Compound & Space group & System & Method & Remark & γ$_{surf}$ [J/m^2] & experimental value \\
\hline
LiTiO$_{2}$(100) surface & I4$_{1}$/amd & 8.1 Å thick film & PBEsol & doubtful: it includes the strain energy of another functional's geometry & 1.13 & - \\
NiZnAs$_{2}$Te$_{2}$(100) surface & Pmn2$_{1}$ & 4.3 Å thick film & r2SCAN & doubtful: it includes the strain energy of another functional's geometry & 0.31 & - \\
ZnSiN2 & R3m & (11-20) surface, 6.2 Å film & PET-OMat-S (machine-learned potential) & - & 1.07 & - \\
In & I4/mmm & (100) surface, 7.7 Å film & PBEsol & - & 0.50 & In (I4/mmm): mean surface energy = 0.63 J/m² (generally measured just below melting point) \\
rock-salt ZrC & Fm-3m & (001) surface, 14.1 Å film & PBE & - & 1.60 & ZrC (Fm-3m): mean surface energy = 0.9 J/m² \\
PdNiSeTe(11$\bar{2}$0) surface & P3m1 & 4.0 Å thick film & LDA & doubtful: it includes the strain energy of another functional's geometry & 0.55 & - \\
V2Al5 & P4/mbm & (100) surface, 9.0 Å film & PBEsol & - & 2.08 & - \\
TiSiO$_{4}$(010) surface & Cmmm & 9.6 Å thick film & MACE-MPA-0 (machine-learned potential) & - & 0.92 & - \\
Fe$_{3}$Ni$_{2}$(001) surface & Immm & 13.1 Å thick film & PBEsol & - & 2.53 & - \\
InGaAl2Sb4 & R3m & (11-20) surface, 11.0 Å film & PET-MAD-S 1.6 (machine-learned potential) & - & 0.56 & - \\
zinc-blende CdTe(110) surface & F$\bar{4}$3m & 9.3 Å thick film & PW91 & doubtful: it includes the strain energy of another functional's geometry & 0.19 & - \\
MoSi(001) surface & P2$_{1}$3 & 7.3 Å thick film & PBEsol & - & 2.46 & - \\
Pb$_{4}$SnSe$_{3}$Te$_{2}$(11$\bar{2}$0) surface & R3m & 4.5 Å thick film & r²SCAN+rVV10 & doubtful: it includes the strain energy of another functional's geometry & 0.32 & - \\
baddeleyite TiO$_{2}$(001) surface & - & 12.3 Å thick film & PBEsol & doubtful: the reference from which the result counts may be unsound & 0.99 & TiO2 (rutile, P42/mnm): mean surface energy = 2.2 J/m² (anhydrous surface) \\
Li$_{2}$TaNbN$_{4}$(010) surface & C2/m & 6.1 Å thick film & MACE-MPA-0 (machine-learned potential) & - & 1.46 & - \\
ε-FeSi-type NiSi(001) surface & - & 6.8 Å thick film & PBEsol & doubtful: it includes the strain energy of another functional's geometry & 1.21 & - \\